Calculated properties

With HSE06 hybrid DFT, we obtain for $\mathrm{Co_{i}}$ in diamond cubic Si (Fd$\bar{3}$m) (ground-state configuration in each charge state) a change in formation energy at a hydrostatic volume change of -1.5% (charge +1, Fermi level at the valence band top) of 42 meV, a change in formation energy at a hydrostatic volume change of +1.5% (charge +1, Fermi level at the valence band top) of -40 meV, a change in formation energy at -2% biaxial strain in the (001) plane (charge +1, Fermi level at the valence band top) of 167 meV, a change in formation energy at +2% biaxial strain in the (001) plane (charge +1, Fermi level at the valence band top) of 102 meV, a change in formation energy at -1% strain under uniaxial stress along [110] (charge +1, Fermi level at the valence band top) of 90 meV and a change in formation energy at +1% strain under uniaxial stress along [110] (charge +1, Fermi level at the valence band top) of 24 meV.

Calculations on $\mathrm{Sb_{Si}}$ in beta-Si$_{3}$N$_{4}$ (ground-state configuration in each charge state) with HSE06 hybrid DFT (remark: not checked against measurements) yield a change in formation energy at a hydrostatic volume change of -1.5% (charge +1, Fermi level at the valence band top) of 234 meV, a change in formation energy at a hydrostatic volume change of +1.5% (charge +1, Fermi level at the valence band top) of -229 meV, a change in formation energy at -2% biaxial strain in the (001) plane (charge +1, Fermi level at the valence band top) of 477 meV, a change in formation energy at +2% biaxial strain in the (001) plane (charge +1, Fermi level at the valence band top) of -470 meV, a change in formation energy at -1% strain under uniaxial stress along [100] in the most favourable orientation (charge +1, Fermi level at the valence band top) of 59 meV and a change in formation energy at +1% strain under uniaxial stress along [100] in the most favourable orientation (charge +1, Fermi level at the valence band top) of -82 meV.

With HSE06 hybrid DFT, we obtain for $\mathrm{Hg_{Ga}}$ in hexagonal GaN (ground-state configuration in each charge state) (remark: not checked against measurements) a change in formation energy at a hydrostatic volume change of -1.5% (charge 0) of 186 meV, a change in formation energy at a hydrostatic volume change of +1.5% (charge 0) of -183 meV, a change in formation energy at -2% biaxial strain in the (001) plane (charge 0) of 288 meV, a change in formation energy at +2% biaxial strain in the (001) plane (charge 0) of -330 meV, a change in formation energy at -1% strain under uniaxial stress along [100] in the most favourable orientation (charge 0) of 31 meV and a change in formation energy at +1% strain under uniaxial stress along [100] in the most favourable orientation (charge 0) of -84 meV.

Calculations on the $\mathrm{O_{N}}$-$\mathrm{O_{N}}$ associate in wurtzite AlN (ground-state configuration in each charge state) with HSE06 hybrid DFT (remark: the pair may not be bound; not checked against measurements) yield a change in formation energy at a hydrostatic volume change of -1.5% (charge +2, Fermi level at the valence band top) of -20 meV, a change in formation energy at a hydrostatic volume change of +1.5% (charge +2, Fermi level at the valence band top) of 18 meV, a change in formation energy at -2% biaxial strain in the (001) plane (charge +2, Fermi level at the valence band top) of -373 meV, a change in formation energy at +2% biaxial strain in the (001) plane (charge +2, Fermi level at the valence band top) of 351 meV, a change in formation energy at -1% strain under uniaxial stress along [100] in the most favourable orientation (charge +2, Fermi level at the valence band top) of -76 meV and a change in formation energy at +1% strain under uniaxial stress along [100] in the most favourable orientation (charge +2, Fermi level at the valence band top) of 65 meV.

Calculations on $\mathrm{Ag_{C}}$ in diamond (C) (ground-state configuration in each charge state) with HSE06 hybrid DFT yield a change in formation energy at a hydrostatic volume change of -1.5% (charge 0) of 610 meV, a change in formation energy at a hydrostatic volume change of +1.5% (charge 0) of -595 meV, a change in formation energy at -2% biaxial strain in the (001) plane in the most favourable orientation (charge 0) of 1428 meV, a change in formation energy at +2% biaxial strain in the (001) plane in the most favourable orientation (charge 0) of -1396 meV, a change in formation energy at -1% strain under uniaxial stress along [110] in the most favourable orientation (charge 0) of 348 meV and a change in formation energy at +1% strain under uniaxial stress along [110] in the most favourable orientation (charge 0) of -350 meV.

With HSE06 hybrid DFT, we obtain for $\mathrm{Si_{i}}$ in 4H-SiC (P6$_{3}$mc) (ground-state configuration in each charge state) (remark: not checked against measurements) a change in formation energy at a hydrostatic volume change of -1.5% (charge 0) of 333 meV, a change in formation energy at a hydrostatic volume change of +1.5% (charge 0) of -324 meV, a change in formation energy at -2% biaxial strain in the (001) plane (charge 0) of 480 meV, a change in formation energy at +2% biaxial strain in the (001) plane (charge 0) of -505 meV, a change in formation energy at -1% strain under uniaxial stress along [100] in the most favourable orientation (charge 0) of 14 meV and a change in formation energy at +1% strain under uniaxial stress along [100] in the most favourable orientation (charge 0) of -136 meV.

Calculations on F on O's site next to N on O's site in monoclinic HfO2 (P21/c) (in its lowest form at each charge) with HSE06 hybrid DFT (remark: the supercell may bias an open shell's anisotropy; unreliable, as a carrier is only weakly bound; not checked against measurements) yield a change in formation energy at a hydrostatic volume change of -1.5% (charge -1, Fermi level at the valence band top) of 95 meV, a change in formation energy at a hydrostatic volume change of +1.5% (charge -1, Fermi level at the valence band top) of -67 meV, a change in formation energy at -2% biaxial strain in the (001) plane (charge -1, Fermi level at the valence band top) of 185 meV, a change in formation energy at +2% biaxial strain in the (001) plane (charge -1, Fermi level at the valence band top) of -157 meV, a change in formation energy at -1% strain under uniaxial stress along [100] (charge -1, Fermi level at the valence band top) of 85 meV and a change in formation energy at +1% strain under uniaxial stress along [100] (charge -1, Fermi level at the valence band top) of -82 meV.

With HSE06 hybrid DFT, we obtain for the $\mathrm{Cl_{O}}$-$\mathrm{O_{i}}$ associate in m-ZrO$_{2}$ (ground-state configuration in each charge state) (remark: not checked against measurements) a change in formation energy at a hydrostatic volume change of -1.5% (charge +1, Fermi level at the valence band top) of 110 meV, a change in formation energy at a hydrostatic volume change of +1.5% (charge +1, Fermi level at the valence band top) of -144 meV, a change in formation energy at -2% biaxial strain in the (001) plane (charge +1, Fermi level at the valence band top) of 525 meV, a change in formation energy at +2% biaxial strain in the (001) plane (charge +1, Fermi level at the valence band top) of -458 meV, a change in formation energy at -1% strain under uniaxial stress along [100] (charge +1, Fermi level at the valence band top) of -14 meV and a change in formation energy at +1% strain under uniaxial stress along [100] (charge +1, Fermi level at the valence band top) of 7 meV.